First-principles data

crystal & case & method & remark & result \\
\hline
clean NiAl(110) slab & surface Ni atom (bonded to 6 Al and 4 Ni, and to Zr of the adsorbate; 0.2 Å below the adsorbate-free surface's top heavy atom) beside intact adsorbed ZrCl4, θ = 1.08 nm⁻² & RPBE ΔSCF on r²SCAN+rVV10 geometries & its lab check passed, but had no case like this & Ni 2p3/2 core-level binding energy (CLBE, Fermi-level reference, aligned to one measured peak) 853.45 eV; Ni 2p3/2 CLS relative to the substrate component 0.58 eV \\
bare NiSi(010), in the setting Pnma, whose b is the shortest axis & surface Ni atom (bonded to 4 Si; level with the surface's top heavy atom; one of 4 alike) & r²SCAN ΔSCF on r²SCAN+rVV10 geometries & its lab check passed, but had no case like this; the thin slab distorts; the surface is metastable, as it has a lower form; its calibration, in a metal, may not carry over & Ni 2p3/2 core-level binding energy (CLBE, Fermi-level reference, aligned to one measured peak) 852.90 eV \\